DFT results

H-covered Si(001)-2×1, band of the Si-H stretch of SiH bonded to two Si (one mode per cell) at the reacting site after the step H* + H* → H2(g) (with both atoms from the first of two neighbouring top atoms that aren't dimerised (SiH-H and SiH-H); each site atom also has an outer H), 2.4 nm² cell
functional: r2SCAN+rVV10
remark: the product may have lower forms
harmonic vibrational frequency: 2166 1/cm
fundamental frequency in the Morse oscillator model: 2086 1/cm
harmonic frequency of the deuterated isotopologue (D replacing H): 1558 1/cm

(101)-oriented alpha-cristobalite SiO$_{2}$ with 4.9 surface NH$_{2}$ sites per nm², band of the N-C stretch of CH2 bonded to C and N (mixed with the N-C stretch of CH3 bonded to N; skeletal bend at Hf bonded to five N; 2 modes per cell) at the reacting site after the step N-H* + Hf(NEtMe)4 → N-Hf(NEtMe)3* + HNEtMe, 1.6 nm² cell
functional: GGA-PBEsol
remark: such values missed their lab check in r2SCAN+rVV10; one of several forms of this termination; the product may have lower forms
mean harmonic wavenumber weighted by IR intensity: 1163 1/cm